formula; space group; case; functional; remark; E_vac − E_F [eV]
Mg₂YAg (110) surface; F4̄3m; 12.4 Å film; GGA-PBEsol; -; 3.65
HfTaSSe3; Pm; sheet, 2 layers; TM; doubtful; 4.98
TiNbCAs; P-6m2; (11-20) surface, 8.1 Å film; GGA-PBEsol; -; 4.10
NbV₅W₄ (110) surface; P4/mmm; 4.3 Å film; HSE; -; 4.73
AgCu6; Immm; (110) surface, 4.2 Å film; r²SCAN+SOC; -; 4.70
MoIr3Al2; P4/mmm; (110) surface, 4.1 Å film; vdW-DF3-opt1; -; 5.09
SrAu₃ (112̄0) surface; R3̄m; 7.0 Å film; r²SCAN+SOC; -; 4.05
HfZr₄Ag (110) surface; P4/mmm; 8.8 Å film; GGA-PBEsol; -; 3.89
Sn₂Se₃ (tin sesquiselenide); P3̄m1; 2D slab, 1 layer; HSE12s; -; 5.10
Au₆Cu₅ (001) surface; Immm; 17.8 Å film; GGA-PBEsol; -; 5.00
W₂Cr (001) surface; Cmcm; 10.9 Å film; DFT-LDA; -; 5.05
Pt2AuGa2; P4/mbm; (100) surface, 3.7 Å film; HSE; -; 4.75
Sr₂IrGa₂ (010) surface; C2/m; 8.7 Å film; r²SCAN; -; 3.03
Ir8Rh2Co; C2/m; (001) surface, 11.6 Å film; HISS; doubtful; 4.85
α-polonium (311) surface; -; 5.0 Å film; GGA-PBEsol; -; 4.70
Ru3B; Cmcm; (110) surface, 13.3 Å film; N12; -; 4.14
Ti4AgZn; -; (110) film, about 8 Å thick, with Au for the outermost Ag; r²SCAN; doubtful: the cells may be in different spin or electronic states, so their differences needn't come from the stated change; 3.98
CaIr₂GaSi; -; film, in (100) orientation,, about 8 Å thick (on the ordered crystal's own axes), with La for the outermost Ca; GGA-PBEsol; -; 4.04
SrAu₂Zn₂ (100) surface; I4/mmm; 4.2 Å film; optB86b-vdW; doubtful: the k-mesh, or the interpolation on it, may be too coarse; 3.61
HfTiNi₂; -; film, in (112̄0) orientation,, about 8 Å thick (on the ordered crystal's own axes); GGA-PBEsol; -; 3.96
YRh₂B₂C (100) surface; I4/mmm; 9.4 Å film; GGA-PBEsol; -; 4.35
Hf₂NiZnN (100) surface; P4/nmm; 10.2 Å film; r²SCAN+SOC; -; 3.84
TiAuZn2; F-43m; (110) surface, 8.8 Å film; BEEF-vdW; -; 4.67
HfInSe2; R3m; (11-20) surface, 7.2 Å film; DFT-LDA; -; 4.32